PBEsol on rescaled r2SCAN geometries gives a suspended (0001)-oriented film, 0.72 nm in thickness, of TaN (#187) (5 atomic layers thick, Ta-terminated top and bottom, top side covered with 6.7 ordered F adatoms per nm²) (remark: this method missed its lab check on elements' work functions) a work function (mean of the top and bottom faces) of 4.82 eV.
rev-vdW-DF2//r2SCAN+rVV10 gives O-adsorbed Nb(110) (θ = 19.6 O/nm², initially adsorbate-free surface) (0.92 nm² slab cell) (remark: a rebuilt layer, which a real surface needn't reach; r2SCAN+rVV10 missed its lab check on level shifts) a work function of 4.68 eV and a change in work function from the unmodified surface of -0.03 eV.